Computed values

crystal	space group	theory	remark	result
SrVNiAs2	I-4m2	PBEsol+SOC	-	net magnetic moment μ 0.2 Bohr magnetons per atom
Pb2TiZrO6	No. 99	PBEsol	-	atomic volume 13 A^3/atom
K2Li4AsSb	No. 25	PBEsol	doubtful	total (electronic + ionic) dielectric constant 12
InLaTe2	No. 160	r2SCAN	-	computed band gap 0.8 eV